Calculated properties

| formula | case | functional | remark | result |
|---|---|---|---|---|
| amorphous indium gallium zinc oxide with an atomic ratio of In:Ga:Zn = 1:1:4 | Ga atom (bonded to 4 O; 2.31 Å from the defect) at an O vacancy (charge +2; the missing O was bonded to 1 Ga and 3 Zn; nearest metals Zn at 1.8 Å, Zn at 2.3 Å, Zn at 2.3 Å, Ga at 2.3 Å and Ga at 3.2 Å) | HSE06 on r2SCAN geometries | such values missed their lab check; a learned potential made the glass; includes a lasting rearrangement of the glass | ⁷¹Ga C_Q 27.7 MHz |
| (101) surface of α-cristobalite SiO2 with 4.9 Q³ silanols/nm² | band of the O-H stretch of weakly hydrogen-bonded OH bonded to Si (one mode per cell) at the reacting site before the step O-H* + Si(nPr)Cl3 → O-Si(nPr)Cl2* + HCl, slab model with a cell area of 1.6 nm² | r2SCAN+rVV10 | such values missed their lab check in r2SCAN+rVV10 | harmonic vibrational frequency 3697 1/cm; harmonic wavenumber with deuterium substituted for hydrogen 2693 1/cm |
| the reaction TiCp(NH)* → Ti(Cp)* + NH* on N/Ti-terminated TiN(100) | - | optB88-vdW//rev-vdW-DF2 | the same calculation in rev-vdW-DF2 missed its lab check; the saddle has no imaginary mode on a rigid slab | activation barrier relative to the adsorbed reactant 2.43 eV |
| aqueous Sn-O scission with F⁻ as the etching species (Sn(OH)3-OSn(OH)3 cluster for SnO2) | microsolvated by 3 extra waters, 1 mol/L etchant, metal binds the entering ligand first | LC-ωPBE-D3(BJ)/SMD//B3LYP-D4 | this method missed its lab check; another path, with a much lower barrier, may be taken instead; the metal has fewer neighbors than in many solids, so may react far more easily than its film; the metal may hold too few waters; ωB97M-V's barriers on metals are below measured ones; forms with a further bridge, which can be much lower, were left out | Gibbs free energy barrier at 25 °C (largest rise from the reactants or any preceding minimum) 39.8 kJ mol⁻¹; log10 of the pseudo-first-order Eyring rate constant per bond in s⁻¹ at 25 °C and 1 mol/L etchant 5.8 |
| bare CoSi2(111), ending in a Si-Co-Si trilayer | Mo atom (bonded to 2 O and 2 Cl, and to 3 Co and 2 Si of the surface) of intact adsorbed MoO2Cl2, coverage 0.91 per nm² | PBEsol ΔSCF on r2SCAN+rVV10 geometries | not checked against measurements; partly dissociated, with a bond stretched by over 18%; less sure for a transition metal in a compound | EB(Mo 3d5/2) + Φ(adsorbate-free surface) − EB(Mo 3d5/2, Mo bonded to 2 O and 2 Cl in MoO2Cl2 gas) -5.47 eV |
| the gas-phase dissociation CF3SH⁻ (in loosely held pieces) → CF3S + H⁻ | parent molecule: trifluoromethanethiol | ωB97M-V//ωB97X-D3(BJ) | not checked against measurements | energy of dissociation at 0 K 3.85 eV |
| amorphous Ga2O3 | O atom (bonded to 3 Ga; 2.85 Å from the defect) at an O vacancy holding one H (charge -1; as H on metal; the missing O was bonded to 3 Ga; nearest metals Ga at 1.8 Å, Ga at 1.9 Å, Ga at 2.4 Å, Ga at 3.3 Å and Ga at 3.6 Å) | HSE06 on r2SCAN geometries | such values missed their lab check; a learned potential made the glass; metals trap two of the electrons, and in HSE06 such forms are almost never as stable as charge +1 | C_Q (e²qQ/h) of ¹⁷O 5.13 MHz |
| amorphous In-Ga-O with In:Ga = 1:2 | H atom (of a hydroxyl; nearest O at 0.973 and 2.33 Å; its O has Ga at 1.89 Å (which has 4 O), Ga at 2.00 Å (5 O)) at an O vacancy holding two H (charge +2; as one H on metal and a hydroxyl; the missing O was bonded to 4 Ga; nearest metals Ga at 1.8 Å, Ga at 2.0 Å, Ga at 2.2 Å, Ga at 2.2 Å and Ga at 3.3 Å) | LAK on r2SCAN geometries | such values missed their lab check, which had only other elements; a learned potential made the glass | electric quadrupole coupling constant C_Q of the ²H nucleus 0.274 MHz; EFG asymmetry parameter η 0.12 |
| missing O atom with H added, near the boundary of amorphous HfO2 on amorphous InGaZn4O7 | d_int = 0.2 Å (in a-HfO2, from interface #1) | HISS | one site in one model; the defect moves or rebonds away from this site; a lower structure may be missing; the passivant doesn't stay bonded at the defect; includes a wider rearrangement of the stack; not checked against measurements | dissociation energy for release of a free H atom, EF = E_VBM of a-InGaZn4O7 5.66 eV; Eb(H) at EF = midgap of a-InGaZn4O7 (vs. free H atom, Eb > 0 means bound) 3.96 eV; energy required to remove the H atom to a free atom, with the Fermi level at the CBM of amorphous InGaZn4O7 2.27 eV |
| fourth transition state in the aqueous cleavage of the Al-O bond of Al(OH)2(H2O)-OSi(OH)3 (a cluster model of a silicate of Al) by two HF | 3 further explicit waters, etchant at 1 mol/L, its parts already together, a path on which the metal first binds the new group; at this point: Al-O breaks | B3LYP-D4/C-PCM | - | d(Al–O) for the bond to the leaving group 2.633 Å; magnitude of the imaginary wavenumber 45 1/cm |
| gas-phase dissociative electron attachment e⁻ + ZnMe(SH) → ZnMe + SH⁻ | - | B2GP-PLYP-D3(BJ)//ωB97X-D3(BJ) | not checked against measurements | Eth (thermochemical, 0 K) 1.47 eV |
| polar orthorhombic Pca2₁ HfO2 with an O vacancy at the 180° domain wall on (010) | tetragonal order retained and polar layers in registry across the DW, defect charge +2, site (0.25, 0.25, 0.25) of the nonpolar reference cell, O site coordination 4, 1 defect/53 Å² of DW, DW propagation by intra-tetrahedral O displacement | LDA on r2SCAN+rVV10 geometries | not checked against measurements | ΔE‡ for motion of the undefected domain wall, same area of wall 0.191 eV |
| hydrogen interstitial close to the amorphous HfO2/amorphous InGaZnO4 interface | 5.4 Å into the amorphous InGaZnO4 from interface 2, bonded to 1 O at charge +1, bonded to 1 O at charge -1, Fermi level at the VBM of amorphous InGaZnO4, against H2 molecules | r²SCAN | one site in one model; its depth differs with its charge; not checked against measurements | defect formation energy in charge state +1 -2.65 eV |
| otherwise H-covered Si(001)-2×1 | reaction Br* + H* → HBr(g) (recombinative desorption) at the two atoms of one dimer (Ge-Br and Ge-H), 2.36 nm² cell | HSE06-D3(BJ)//r2SCAN+rVV10 | not checked against measurements | reaction energy to the separated products 2.42 eV; reaction energy with products still adsorbed 1.96 eV; energy of desorption of the gaseous product 0.46 eV |
| AlN with dual cation substitution by Zn (25%) and Ta (12.5%) in the layered-hexagonal (h-BN-type) phase, layers held planar | relaxed lattice parameters and positions (zero stress), one Al30Zn12Ta6N48 SQS, no configurational averaging | GGA-PBEsol | not checked against measurements | lattice parameter a 3.361 Å; unit-cell edge c 4.344 Å |
| W(110) with 0.9×10¹⁴ Br/cm² on its terrace | etch step *W + *Br → WBr(g) (the W is an adatom, and takes Br from the terrace), in-plane supercell area: 1.13 nm2 | r2SCAN+rVV10 | - | ΔE_ZPE for the activation barrier -0.01 eV |